Relaxed structures from a DFT study of Ge on Ga's site at the threading edge (a-type) dislocation in GaN (P63mc)

They can include metastable forms and reference structures, such as a clean host or a free molecule. Learned potentials proposed many of the starting structures, and made any amorphous part.

The defect in the dipole's cell (Ga339GeN340, charge +1), relaxed in r2SCAN:
680
Lattice="27.1075 0 -0.0001 1.6682 27.6389 -0.0003 0 0 10.3674" pbc="T T T"
Ga 19.483 0.194 0
Ga 22.843 0.234 0
Ga 16.122 0.283 0
Ga 26.242 0.383 -0.001
Ga 12.719 0.479 -0.001
Ga 19.62 11.155 -0.001
Ga 21.157 13.891 0.002
Ga 18.123 13.998 0.003
Ga 22.661 16.654 0.005
Ga 16.73 17.008 0.007
Ga 13.744 17.231 0
Ga 23.868 19.733 0.009
Ga 26.876 19.941 0.002
Ga 15.433 19.961 0.007
Ga 2.876 20.087 -0.001
Ga 12.338 20.102 0
Ga 24.734 22.538 0.012
Ga 17.561 22.566 0.011
Ga 28.12 22.724 0.001
Ga 14.188 22.764 0.001
Ga 19.439 25.132 0.007
Ga 22.853 25.113 0.008
Ga 16.01 25.342 0.003
Ga 26.286 25.287 0.004
Ga 2.58 25.461 0.001
Ga 12.623 25.532 0
Ga 9.282 25.618 -0.001
Ga 21.164 19.202 0.105
Ga 21.155 22.333 0.053
N 18.025 8.425 1.945
N 21.158 8.381 1.945
N 24.296 8.432 1.944
N 14.929 8.56 1.944
N 27.402 8.574 1.941
N 3.316 8.8 1.931
N 11.912 8.774 1.935
N 6.133 9.196 1.882
N 9.094 9.172 1.886
N 19.624 11.174 1.938
N 22.691 11.175 1.937
N 16.584 11.305 1.939
N 25.737 11.306 1.936
N 1.623 11.538 1.934
N 13.595 11.526 1.937
N 4.559 11.831 1.918
N 10.665 11.815 1.92
N 7.617 11.942 1.913
N 21.155 13.921 1.931
N 18.141 14.031 1.936
N 24.175 14.023 1.93
N 15.173 14.284 1.939
N 27.145 14.284 1.936
N 3.018 14.526 1.931
N 12.199 14.52 1.933
N 6.07 14.66 1.928
N 9.156 14.658 1.929
N 19.668 16.714 1.907
N 22.641 16.699 1.92
N 16.748 17.034 1.945
N 25.563 17.024 1.936
N 1.453 17.246 1.938
N 13.757 17.253 1.941
N 4.512 17.386 1.938
N 7.612 17.434 1.938
N 10.708 17.389 1.939
N 21.152 19.459 1.895
N 18.416 19.768 1.919
N 23.893 19.759 1.936
N 15.421 19.973 1.945
N 26.889 19.951 1.941
N 2.88 20.088 1.944
N 12.334 20.106 1.945
N 6.031 20.166 1.945
N 9.192 20.173 1.945
N 19.483 0.167 1.967
N 22.838 0.202 1.966
N 16.127 0.252 1.967
N 26.237 0.345 1.963
N 12.726 0.445 1.966
N 2.539 0.519 1.963
N 9.319 0.641 1.97
N 5.944 0.67 1.969
N 17.841 2.915 1.96
N 21.154 2.888 1.959
N 24.485 2.947 1.959
N 14.501 3.03 1.962
N 0.752 3.085 1.96
N 11.1 3.23 1.966
N 4.171 3.272 1.965
N 7.637 3.443 1.979
N 19.528 5.624 1.954
N 22.787 5.631 1.953
N 16.265 5.694 1.956
N 26.069 5.717 1.954
N 12.964 5.845 1.96
N 2.288 5.878 1.958
N 9.561 6.117 1.971
N 5.705 6.151 1.969
N 21.137 22.309 2.009
N 17.569 22.533 1.974
N 24.727 22.507 1.974
N 14.19 22.743 1.961
N 28.12 22.699 1.959
N 4.33 22.834 1.955
N 7.615 22.892 1.955
N 10.891 22.863 1.957
N 19.444 25.104 1.978
N 22.846 25.082 1.978
N 26.279 25.249 1.967
N 16.019 25.308 1.968
N 2.576 25.427 1.961
N 12.628 25.504 1.964
N 5.945 25.563 1.961
N 9.284 25.595 1.963
Ga 19.492 2.022 2.59
Ga 16.15 2.106 2.59
Ga 22.83 2.053 2.59
Ga 26.201 2.184 2.59
Ga 12.762 2.294 2.592
Ga 2.498 2.36 2.592
Ga 5.929 2.531 2.595
Ga 9.337 2.504 2.596
Ga 21.159 4.731 2.588
Ga 17.88 4.759 2.589
Ga 24.447 4.788 2.588
Ga 0.664 4.92 2.588
Ga 14.579 4.872 2.588
Ga 4.059 5.111 2.592
Ga 11.205 5.072 2.593
Ga 7.646 5.31 2.632
Ga 16.429 7.532 2.59
Ga 19.577 7.462 2.59
Ga 22.743 7.469 2.589
Ga 25.899 7.553 2.589
Ga 1.901 7.699 2.589
Ga 13.33 7.672 2.591
Ga 4.91 7.911 2.588
Ga 10.317 7.885 2.59
Ga 21.159 10.21 2.59
Ga 18.066 10.256 2.591
Ga 24.254 10.263 2.589
Ga 15.017 10.399 2.59
Ga 27.309 10.411 2.587
Ga 3.195 10.638 2.583
Ga 12.026 10.617 2.584
Ga 6.112 10.983 2.581
Ga 9.111 10.966 2.583
Ga 19.62 12.99 2.59
Ga 22.695 12.991 2.588
Ga 16.583 13.132 2.59
Ga 25.736 13.134 2.586
Ga 1.607 13.379 2.583
Ga 13.607 13.369 2.586
Ga 4.578 13.641 2.585
Ga 10.64 13.628 2.586
Ga 7.612 13.74 2.584
Ga 21.153 15.719 2.584
Ga 18.119 15.844 2.585
Ga 24.195 15.835 2.584
Ga 15.175 16.125 2.589
Ga 27.137 16.125 2.585
Ga 12.191 16.348 2.588
Ga 3.023 16.352 2.587
Ga 6.073 16.478 2.587
Ga 9.147 16.476 2.587
Ga 19.7 18.515 2.56
Ga 22.606 18.503 2.559
Ga 16.843 18.88 2.588
Ga 25.466 18.864 2.59
Ga 1.375 19.079 2.589
Ga 13.831 19.088 2.591
Ga 4.477 19.214 2.587
Ga 10.742 19.218 2.588
Ga 7.612 19.261 2.587
Ga 19.216 21.494 2.575
Ga 23.084 21.474 2.582
Ga 15.798 21.782 2.584
Ga 26.503 21.753 2.584
Ga 2.714 21.912 2.585
Ga 12.5 21.933 2.586
Ga 5.987 21.997 2.586
Ga 9.241 22.004 2.587
Ga 21.142 24.186 2.593
Ga 24.611 24.341 2.591
Ga 17.679 24.375 2.59
Ga 28.029 24.528 2.59
Ga 14.274 24.581 2.59
Ga 4.291 24.668 2.589
Ga 7.619 24.73 2.589
Ga 10.932 24.701 2.589
Ga 22.833 26.949 2.591
Ga 19.46 26.973 2.591
Ga 26.238 27.091 2.591
Ga 16.055 27.157 2.591
Ga 2.539 27.263 2.591
Ga 5.936 27.409 2.591
Ga 9.292 27.445 2.591
Ga 12.653 27.354 2.591
Ga 7.606 8.455 2.713
N 21.159 4.746 4.546
N 17.883 4.773 4.547
N 24.444 4.807 4.545
N 0.656 4.943 4.546
N 14.585 4.889 4.549
N 16.438 7.529 4.536
N 19.579 7.464 4.537
N 22.74 7.473 4.536
N 25.89 7.552 4.533
N 1.88 7.689 4.527
N 13.35 7.66 4.531
N 4.872 7.885 4.516
N 10.351 7.858 4.52
N 7.603 8.158 4.505
N 18.062 10.248 4.532
N 21.158 10.206 4.532
N 24.256 10.256 4.53
N 15.012 10.382 4.531
N 27.315 10.395 4.528
N 3.203 10.62 4.523
N 12.019 10.597 4.526
N 6.126 10.942 4.499
N 9.096 10.922 4.502
N 19.613 12.981 4.527
N 22.697 12.983 4.526
N 16.57 13.116 4.529
N 25.749 13.116 4.525
N 13.594 13.348 4.529
N 1.621 13.359 4.526
N 4.592 13.619 4.518
N 10.627 13.604 4.52
N 7.612 13.72 4.514
N 21.148 15.704 4.519
N 18.107 15.825 4.524
N 24.209 15.813 4.515
N 15.171 16.106 4.532
N 27.144 16.105 4.529
N 3.031 16.335 4.528
N 12.184 16.33 4.53
N 6.077 16.466 4.526
N 9.145 16.463 4.527
N 19.676 18.467 4.48
N 22.638 18.453 4.479
N 25.454 18.844 4.531
N 16.858 18.861 4.536
N 1.368 19.067 4.536
N 13.841 19.073 4.539
N 4.475 19.209 4.536
N 10.746 19.211 4.537
N 7.613 19.258 4.536
N 2.706 21.923 4.549
N 12.509 21.94 4.55
N 5.986 22.007 4.546
N 9.245 22.013 4.546
N 19.492 2.04 4.555
N 16.149 2.127 4.555
N 22.83 2.075 4.553
N 26.201 2.215 4.551
N 12.761 2.322 4.558
N 2.498 2.393 4.556
N 9.334 2.527 4.566
N 5.93 2.554 4.566
N 4.052 5.137 4.556
N 11.209 5.096 4.558
N 7.643 5.322 4.59
N 19.21 21.498 4.572
N 23.066 21.49 4.572
N 15.81 21.787 4.557
N 26.488 21.763 4.556
N 21.141 24.189 4.576
N 17.679 24.397 4.563
N 24.607 24.368 4.562
N 14.275 24.602 4.556
N 28.025 24.556 4.554
N 4.291 24.692 4.552
N 7.62 24.749 4.552
N 10.934 24.72 4.553
N 19.459 26.988 4.563
N 22.833 26.967 4.562
N 26.238 27.122 4.556
N 16.053 27.184 4.558
N 2.54 27.296 4.554
N 5.938 27.436 4.557
N 12.651 27.379 4.559
N 9.293 27.468 4.558
Ga 19.483 0.194 5.184
Ga 22.843 0.234 5.184
Ga 16.121 0.283 5.184
Ga 26.242 0.383 5.183
Ga 12.719 0.479 5.183
Ga 2.543 0.556 5.182
Ga 5.944 0.695 5.182
Ga 9.316 0.666 5.182
Ga 17.841 2.936 5.18
Ga 21.156 2.909 5.18
Ga 24.487 2.974 5.179
Ga 0.753 3.117 5.179
Ga 14.499 3.056 5.179
Ga 4.172 3.308 5.178
Ga 11.096 3.263 5.179
Ga 7.636 3.456 5.181
Ga 19.53 5.632 5.178
Ga 22.788 5.642 5.177
Ga 16.269 5.702 5.176
Ga 26.066 5.729 5.174
Ga 2.282 5.89 5.169
Ga 12.969 5.854 5.171
Ga 9.557 6.141 5.167
Ga 5.707 6.181 5.166
Ga 18.025 8.415 5.18
Ga 21.159 8.374 5.179
Ga 24.296 8.424 5.178
Ga 14.932 8.543 5.18
Ga 27.4 8.559 5.177
Ga 11.918 8.749 5.178
Ga 3.308 8.777 5.175
Ga 6.162 9.139 5.153
Ga 9.059 9.113 5.156
Ga 19.62 11.155 5.182
Ga 22.697 11.158 5.181
Ga 16.572 11.281 5.181
Ga 25.75 11.286 5.179
Ga 1.635 11.514 5.175
Ga 13.582 11.5 5.177
Ga 4.579 11.802 5.17
Ga 10.642 11.784 5.172
Ga 7.615 11.916 5.169
Ga 21.156 13.894 5.18
Ga 18.124 14.001 5.181
Ga 24.193 13.996 5.18
Ga 15.152 14.256 5.179
Ga 27.166 14.259 5.177
Ga 3.037 14.503 5.177
Ga 12.178 14.495 5.178
Ga 6.076 14.644 5.176
Ga 9.147 14.641 5.176
Ga 19.655 16.675 5.168
Ga 22.661 16.657 5.176
Ga 16.73 17.011 5.179
Ga 25.579 17.001 5.18
Ga 1.465 17.227 5.181
Ga 13.743 17.232 5.183
Ga 4.518 17.374 5.18
Ga 7.611 17.425 5.18
Ga 10.699 17.376 5.181
Ga 18.444 19.748 5.167
Ga 23.871 19.736 5.181
Ga 26.878 19.942 5.185
Ga 15.431 19.964 5.183
Ga 2.876 20.087 5.183
Ga 12.336 20.102 5.183
Ga 6.03 20.169 5.181
Ga 9.193 20.174 5.182
Ga 21.15 22.334 5.226
Ga 24.732 22.537 5.19
Ga 17.562 22.562 5.184
Ga 28.119 22.724 5.184
Ga 14.189 22.765 5.183
Ga 4.33 22.853 5.182
Ga 7.615 22.908 5.181
Ga 10.891 22.879 5.182
Ga 19.438 25.133 5.191
Ga 22.853 25.113 5.191
Ga 16.01 25.342 5.186
Ga 26.286 25.287 5.187
Ga 2.58 25.461 5.184
Ga 12.623 25.532 5.183
Ga 5.948 25.59 5.182
Ga 9.282 25.618 5.182
Ga 21.166 19.198 5.28
N 22.837 0.201 7.15
N 26.237 0.345 7.146
N 2.539 0.52 7.147
N 17.841 2.914 7.144
N 21.154 2.887 7.143
N 24.484 2.947 7.143
N 14.502 3.029 7.146
N 0.752 3.085 7.143
N 4.171 3.272 7.149
N 19.528 5.623 7.137
N 22.787 5.631 7.137
N 16.266 5.694 7.14
N 26.068 5.717 7.138
N 12.965 5.845 7.144
N 2.288 5.878 7.141
N 18.025 8.426 7.129
N 21.158 8.381 7.128
N 24.295 8.433 7.127
N 14.93 8.561 7.127
N 27.402 8.574 7.125
N 3.316 8.8 7.115
N 11.912 8.774 7.119
N 6.133 9.196 7.066
N 9.094 9.172 7.07
N 19.624 11.177 7.122
N 22.689 11.178 7.121
N 16.587 11.308 7.123
N 25.737 11.306 7.12
N 1.622 11.539 7.118
N 13.596 11.526 7.12
N 4.558 11.831 7.101
N 10.666 11.815 7.104
N 7.617 11.942 7.097
N 21.148 13.931 7.112
N 18.147 14.041 7.116
N 24.174 14.021 7.113
N 15.174 14.283 7.123
N 27.144 14.285 7.12
N 3.017 14.526 7.115
N 12.2 14.521 7.117
N 6.069 14.66 7.112
N 9.157 14.658 7.113
N 22.642 16.692 7.096
N 19.66 16.762 7.123
N 16.745 17.03 7.122
N 25.56 17.026 7.121
N 1.452 17.247 7.122
N 13.758 17.254 7.124
N 4.511 17.386 7.121
N 7.612 17.434 7.121
N 10.708 17.39 7.122
N 21.142 19.382 7.109
N 18.445 19.716 7.142
N 23.877 19.761 7.114
N 15.43 19.972 7.126
N 26.886 19.953 7.124
N 2.879 20.088 7.127
N 12.336 20.106 7.129
N 6.031 20.166 7.128
N 9.193 20.173 7.129
N 14.192 22.741 7.144
N 28.122 22.7 7.142
N 4.331 22.834 7.139
N 7.615 22.892 7.139
N 10.892 22.862 7.14
N 2.576 25.427 7.145
N 12.629 25.503 7.148
N 5.946 25.564 7.145
N 9.284 25.595 7.146
N 16.128 0.25 7.151
N 19.483 0.165 7.151
N 12.728 0.443 7.15
N 9.32 0.641 7.153
N 5.944 0.67 7.152
N 11.1 3.229 7.15
N 7.638 3.443 7.163
N 9.562 6.117 7.154
N 5.705 6.151 7.153
N 21.134 22.291 7.187
N 17.574 22.515 7.152
N 24.733 22.508 7.155
N 19.445 25.097 7.162
N 22.846 25.077 7.161
N 26.28 25.249 7.15
N 16.021 25.302 7.151
Ge 19.711 18.521 7.741
Ga 19.492 2.02 7.774
Ga 16.15 2.104 7.774
Ga 22.829 2.052 7.773
Ga 26.201 2.185 7.774
Ga 12.763 2.293 7.776
Ga 2.498 2.36 7.776
Ga 5.929 2.531 7.779
Ga 9.337 2.504 7.78
Ga 21.159 4.731 7.772
Ga 17.88 4.758 7.772
Ga 24.447 4.788 7.771
Ga 0.663 4.92 7.771
Ga 14.579 4.872 7.772
Ga 4.059 5.111 7.776
Ga 11.205 5.072 7.777
Ga 7.646 5.31 7.815
Ga 16.43 7.533 7.774
Ga 19.577 7.462 7.774
Ga 22.743 7.469 7.773
Ga 25.899 7.553 7.772
Ga 1.901 7.699 7.772
Ga 13.33 7.672 7.774
Ga 4.91 7.911 7.771
Ga 10.317 7.885 7.774
Ga 21.158 10.21 7.774
Ga 18.067 10.257 7.775
Ga 24.253 10.264 7.773
Ga 15.018 10.4 7.773
Ga 27.309 10.411 7.771
Ga 3.195 10.639 7.766
Ga 12.027 10.617 7.768
Ga 6.112 10.984 7.765
Ga 9.111 10.966 7.766
Ga 19.62 12.99 7.776
Ga 22.692 12.994 7.772
Ga 16.585 13.135 7.773
Ga 25.736 13.133 7.77
Ga 1.606 13.38 7.767
Ga 13.608 13.368 7.769
Ga 4.578 13.641 7.768
Ga 10.641 13.628 7.77
Ga 7.612 13.74 7.768
Ga 21.165 15.717 7.775
Ga 18.101 15.839 7.779
Ga 24.198 15.829 7.768
Ga 15.17 16.122 7.773
Ga 27.137 16.126 7.769
Ga 12.19 16.348 7.772
Ga 3.022 16.352 7.77
Ga 6.073 16.478 7.77
Ga 9.147 16.477 7.771
Ga 22.642 18.479 7.763
Ga 16.818 18.86 7.784
Ga 25.465 18.868 7.772
Ga 1.374 19.079 7.773
Ga 13.831 19.089 7.774
Ga 4.476 19.214 7.771
Ga 10.743 19.219 7.772
Ga 7.612 19.261 7.771
Ga 19.223 21.532 7.774
Ga 23.111 21.485 7.778
Ga 15.795 21.78 7.772
Ga 26.509 21.755 7.769
Ga 2.715 21.912 7.769
Ga 12.499 21.933 7.771
Ga 5.988 21.997 7.77
Ga 9.241 22.005 7.77
Ga 21.145 24.179 7.776
Ga 24.614 24.343 7.776
Ga 17.679 24.369 7.773
Ga 28.03 24.529 7.774
Ga 14.274 24.579 7.774
Ga 4.291 24.668 7.773
Ga 7.619 24.73 7.773
Ga 10.932 24.701 7.773
Ga 22.832 26.947 7.775
Ga 19.46 26.969 7.775
Ga 26.238 27.091 7.775
Ga 16.057 27.154 7.775
Ga 2.54 27.263 7.775
Ga 5.936 27.409 7.774
Ga 9.292 27.445 7.775
Ga 12.653 27.353 7.775
Ga 7.606 8.455 7.896
N 19.68 18.463 9.6
N 19.492 2.039 9.738
N 16.149 2.127 9.739
N 22.83 2.075 9.736
N 26.201 2.215 9.735
N 12.761 2.321 9.741
N 2.498 2.393 9.739
N 9.335 2.526 9.75
N 5.93 2.554 9.749
N 21.159 4.746 9.73
N 17.883 4.772 9.731
N 24.444 4.807 9.729
N 0.656 4.943 9.73
N 14.585 4.889 9.733
N 4.052 5.137 9.739
N 11.209 5.096 9.741
N 16.438 7.529 9.719
N 19.579 7.464 9.721
N 22.74 7.473 9.72
N 25.89 7.552 9.717
N 1.88 7.689 9.711
N 13.349 7.66 9.714
N 4.872 7.885 9.7
N 10.351 7.858 9.704
N 7.603 8.158 9.689
N 18.062 10.248 9.716
N 21.158 10.206 9.715
N 24.256 10.255 9.714
N 15.012 10.382 9.714
N 27.315 10.395 9.711
N 3.203 10.62 9.706
N 12.019 10.597 9.709
N 6.126 10.942 9.682
N 9.096 10.922 9.685
N 19.613 12.982 9.711
N 22.698 12.982 9.708
N 16.57 13.116 9.711
N 25.749 13.116 9.708
N 13.594 13.348 9.713
N 1.621 13.359 9.71
N 4.592 13.619 9.701
N 10.627 13.604 9.703
N 7.612 13.72 9.698
N 21.154 15.701 9.696
N 18.102 15.822 9.704
N 24.207 15.812 9.699
N 15.172 16.106 9.716
N 27.143 16.105 9.712
N 3.03 16.335 9.711
N 12.184 16.33 9.713
N 6.077 16.466 9.71
N 9.145 16.463 9.71
N 22.636 18.446 9.668
N 25.45 18.845 9.712
N 16.86 18.854 9.72
N 1.367 19.067 9.72
N 13.844 19.074 9.721
N 4.474 19.209 9.72
N 10.747 19.211 9.721
N 7.613 19.258 9.72
N 15.812 21.784 9.742
N 26.489 21.764 9.74
N 2.706 21.923 9.733
N 12.509 21.939 9.734
N 5.986 22.007 9.73
N 9.245 22.013 9.73
N 17.679 24.396 9.743
N 24.609 24.368 9.746
N 14.276 24.601 9.74
N 28.026 24.556 9.738
N 4.291 24.692 9.736
N 7.62 24.749 9.735
N 10.934 24.719 9.737
N 19.459 26.988 9.746
N 22.833 26.967 9.745
N 26.238 27.122 9.74
N 16.053 27.184 9.742
N 2.541 27.296 9.738
N 5.938 27.436 9.74
N 12.651 27.379 9.742
N 9.293 27.467 9.741
N 7.643 5.322 9.774
N 19.216 21.505 9.75
N 23.075 21.491 9.757
N 21.143 24.186 9.758
Ga 5.707 6.181 10.35
Ga 6.162 9.139 10.337
Ga 9.059 9.113 10.34
Ga 2.543 0.556 10.366
Ga 5.944 0.694 10.366
Ga 9.316 0.666 10.366
Ga 17.841 2.936 10.364
Ga 21.156 2.909 10.364
Ga 24.487 2.974 10.363
Ga 0.753 3.117 10.362
Ga 14.499 3.056 10.363
Ga 4.172 3.308 10.362
Ga 11.096 3.263 10.363
Ga 7.636 3.456 10.364
Ga 19.53 5.632 10.361
Ga 22.788 5.642 10.36
Ga 16.269 5.702 10.36
Ga 26.066 5.729 10.358
Ga 2.282 5.89 10.352
Ga 12.969 5.854 10.354
Ga 9.557 6.141 10.351
Ga 18.025 8.415 10.364
Ga 21.159 8.374 10.363
Ga 24.297 8.424 10.362
Ga 14.932 8.543 10.363
Ga 27.4 8.559 10.361
Ga 11.918 8.749 10.361
Ga 3.308 8.777 10.359
Ga 22.697 11.157 10.365
Ga 16.572 11.281 10.365
Ga 25.75 11.285 10.363
Ga 1.635 11.514 10.358
Ga 13.582 11.5 10.361
Ga 4.579 11.802 10.354
Ga 10.643 11.784 10.355
Ga 7.615 11.916 10.352
Ga 24.193 13.996 10.365
Ga 15.152 14.255 10.364
Ga 27.165 14.259 10.36
Ga 3.037 14.503 10.36
Ga 12.178 14.495 10.362
Ga 6.076 14.644 10.359
Ga 9.147 14.641 10.36
Ga 19.656 16.653 10.362
Ga 25.578 17.001 10.363
Ga 1.464 17.227 10.365
Ga 4.518 17.374 10.364
Ga 7.611 17.425 10.363
Ga 10.699 17.376 10.365
Ga 18.438 19.761 10.362
Ga 6.03 20.168 10.365
Ga 9.193 20.174 10.365
Ga 4.33 22.853 10.366
Ga 7.615 22.908 10.365
Ga 10.891 22.879 10.366
Ga 5.948 25.59 10.366
